{"compound": "Cu(111) (clean surface)", "system": "C atom (bonded to 2 H and 2 C; one of 4 alike) of intact adsorbed HexSH, adsorbed at a surface density of 0.67 × 10¹⁴ per cm²", "method": "r²SCAN on r²SCAN+rVV10 geometries", "Bader charge of C (ground state) [e]": 0.00, "Bader charge of C (with the core hole, counting its charge) [e]": -1.07, "adsorbate's gain of Bader electrons with the core hole (which overstates the charge transfer)": 0.31, "range of the initial-state C 1s shifts over the like atoms (highest less lowest) [eV]": 0.64}
{"compound": "N-adsorbed Ir(100) (θ = 13.6 N/nm², initially adsorbate-free surface)", "system": "reaction NH3(g) → N(surface) + 3/2 H2(g), surface unit cell of 1.18 nm²", "method": "r²SCAN+rVV10", "remark": "this method missed its lab check; a rebuilt layer, which a real surface needn't reach", "mean reaction energy (from zero up to this coverage) [eV]": 1.28}
{"compound": "α-cristobalite SiO2 (101) with silanol number α_OH = 4.9 nm⁻² (single silanols)", "system": "C atom (bonded to 3 H and C; one of 3 alike) of intact adsorbed Y(EtCp)3, adsorbed at a surface density of 0.61 × 10¹⁴ per cm²", "method": "HSE06 ΔSCF on r²SCAN+rVV10 geometries", "remark": "not checked against measurements", "core-level C 1s binding-energy shift (relative to C bonded to 3 H and C in gaseous Y(EtCp)3, a mean over 3 such atoms) [eV]": -0.41}
{"compound": "initially bare Ge(100), with buckled dimers (p(2×2)), then modified (added Br: 1.6 per nm²)", "system": "recoil ejection of GeBr from the surface, kick along the outward normal to the group GeBr as a whole, which has 3 Ge-Ge bonds to the surface and whose Ge lies 2.18 Å below the highest atom, 1.28 nm² cell at 0 K, one trajectory after a recoil of 6.775 eV", "method": "r²SCAN molecular dynamics", "rise of the GeBr (at 20.48 fs) [Å]": 0.580, "rise of the GeBr (at 39.89 fs) [Å]": 1.08, "rise of the GeBr (at 61.03 fs) [Å]": 1.53, "rise of the GeBr (at 89.19 fs) [Å]": 2.05, "rise of the GeBr (at 120 fs) [Å]": 2.53, "rise of the GeBr (at 158.44 fs) [Å]": 3.01}
{"compound": "amorphous indium gallium zinc oxide with an atomic ratio of In:Ga:Zn = 10:1:1", "system": "O atom (bonded to 3 In and 1 Zn at 2.00 to 2.28 Å), sample 7, generated by quenching, no defect introduced", "method": "LAK on r²SCAN geometries", "remark": "such values missed their lab check; a learned potential made the glass", "quadrupole coupling C_Q of ¹⁷O [MHz]": 2.32}
{"compound": "cubic Zn4SeS3", "space_group": "P-43m", "system": "iridium substitutional on zinc (Ir_Zn), ordered alloy", "method": "HSE06", "remark": "a charge may not be stable", "highest stable charge [e]": 2, "lowest stable charge [e]": -2}
{"compound": "interstitial Fe atom close to the interface between SiO2 and Si(001) (model no. 2)", "system": "1.5 Å into the Si from interface 1, bonded to 4 O at charge +2, bonded to 6 Si at charge -2, Fermi level at the VBM of Si, against bcc Fe", "method": "r²SCAN", "remark": "one site in one model; includes a wider rearrangement of the stack; the defect moves or rebonds away from this site; a charge may be bound only by the small cell; not checked against measurements", "formation energy (charge +1) [eV]": 1.87}
{"compound": "GaAs (gallium monoarsenide)", "system": "manganese substitutional on gallium (Mn_Ga), charge 0, spin 2, about C3v symmetry, nucleus: As with 4 Ga at 2.45 to 2.46 Å, 6.2 Å from the atom with the most spin, mean of 3 alike", "method": "DD-PBE0 on HSE06 geometries", "remark": "the isotropic part lacks core polarization", "isotropic ⁷⁵As hyperfine coupling a [MHz]": 4.22, "axial ⁷⁵As hyperfine coupling b (A∥ = a + 2b) [MHz]": -2.05}